Simulation summary

Task: estimate the r²SCAN+rVV10 with independent particles and HSE06's gap result for cotunnite-type stannous chloride.
Answer: ε∞ (IPA) 4.84, Abbe number (νd) 17.6, spread of the absorption onset energy E_onset between polarisations 0.25 eV, photovoltaic efficiency limit for an absorber thickness of 500 nm 0.0 % and α at λ = 589 nm 0.00 per μm

Q: What does DFT (PBEsol) give for cubic LiLa6Sb in Fm-3m?
A: The net magnetization is 0.00 μ_B/atom.

Task: estimate the r²SCAN+rVV10 result for hexagonal TaNbS4 in P-6m2.
Answer: density 5.70 g/cm^3 and density of states at the Fermi energy 0.50 per eV per atom

Q: What does hybrid DFT (HSE06) give for 2H-strontium nickelate?
A: The calculated smallest direct gap is 3.21 eV.

Task: estimate the r²SCAN+D4 result for tetragonal thorium nitride iodide in P4/nmm.
Answer: electron density-of-states effective mass 1.17 m_0, closest approach in energy of the next band to the lowest conduction band in the vicinity of the CBM 0.61 eV, effective electron mass mn* in the direction of lowest mass 0.58 m_0, largest principal value of the conduction-band effective mass tensor 9.19 m_0, splitting between the lowest and next conduction bands at the conduction band minimum 0.70 eV and density of states effective mass of holes mdh 5.86 m_0

Task: estimate the DFT (r2SCAN) result for orthorhombic Be(OH)F in Pmn21.
Answer: net magnetization 0.00 μ_B/atom

Q: What does DFT (r2SCAN) give for Zr2InH2 in I4/mmm?
A: The net magnetization is 0.00 μ_B/atom.

Task: estimate the DFT (r2SCAN) result for rhombohedral thallium hexafluorogermanate in R3.
Answer: density 5.64 g/cm^3, E_compound − E_competing phases 50 meV/atom and cohesive energy 3.89 eV atom⁻¹

Task: estimate the r²SCAN, of the electrons alone, at long wavelengths result for Be2ThB2O7 in Pnma.
Answer: optical index n 1.959 and birefringence δ 0.049

Q: What does DFT (r2SCAN) give for rock-salt CdS in Fm-3m?
A: The electron density-of-states effective mass is 0.51 m_0, the effective electron mass mn* in the direction of lowest mass is 0.24 m_0, the largest principal value of the conduction-band effective mass tensor is 0.24 m_0, the splitting between the lowest and next conduction bands at the conduction band minimum is 5.00 eV, the density of states effective mass of holes mdh is 10.35 m_0 and the mh* along the lightest direction is 0.52 m_0.
Experimentally, CdS (P63mc) has a hole mass of 0.8 m_e (density-of-states). Experimentally, CdS (wurtzite, P63mc) has an electron mass of 0.208 m_e.

Task: estimate the DFT (r2SCAN) result for tetragonal Zr2TiNbSb2 in P-4m2.
Answer: net magnetization 0.00 μ_B/atom

Task: estimate the DFT (r2SCAN) result for tetragonal LaAuSn3 in I4mm.
Answer: volume per atom 27.1 Å³ per atom

Q: What does r²SCAN+rVV10 give for Tl4SrV2O8 in R-3m?
A: The volume per atom is 17.5 Å³ per atom.

Q: What does DFT (r2SCAN) give for cubic Na6MgCH4I8 in F-43m?
A: The r2SCAN electronic dielectric constant is 3.14.

Q: What does DD-r²SCANH with spin-orbit coupling give for monoclinic AgAuO2 in P21/c?
A: The difference between the lowest direct and fundamental band gaps (E_dir − Eg) in DD-r2SCANH is 0.33 eV.

Task: estimate the DFT (r2SCAN) result for hexagonal ScPdIn in P-62m.
Answer: density 7.63 g/cm^3, E_compound − E_competing phases -11 meV/atom, cohesive energy 4.32 eV atom⁻¹ and density of states at the Fermi energy 0.68 per eV per atom

Q: What does DFT (PBEsol) give for cubic MgPd2Pb in Fm-3m?
A: The formation energy is -0.46 eV atom⁻¹.

Q: What does PBEsol against the same mixture give for PaSi3 in Pm-3m (compare: mixture)?
A: The PBEsol energy relative to the mixture of competing phases is -75 meV/atom.

Task: estimate the hybrid DFT (HSE06) result for monoclinic Pb2(BO3)F in Cm.
Answer: static dielectric constant 20.1

Task: estimate the hybrid DFT (HSE06) result for CaNH in R3m.
Answer: calculated smallest direct gap 3.97 eV

Task: estimate the r²SCAN+rVV10 with independent particles and HSE06's gap, at long wavelengths result for KBr2Cl in P4/mmm.
Answer: IPA birefringence Δn(0) in the static limit 0.949 and n(0) (IPA) 1.87

Q: What does an optimally tuned hybrid (PBE-based) give for monoclinic KNO in C2/m?
A: The min. direct gap minus Eg (optimally tuned hybrid DFT) is 0.34 eV, the optimally tuned αSR is 39.0 % and the Wannier function spread (tuning orbital) is 3.22 Å².

Task: estimate the r²SCAN+D4 result for monoclinic GePSeS2 in P21/c.
Answer: density 3.48 g/cm^3 and E_compound − E_competing phases 41 meV/atom

Task: estimate the r²SCAN, from the Fermi surface result for BaZnSi in P63/mmc.
Answer: average plasma frequency 2.05 eV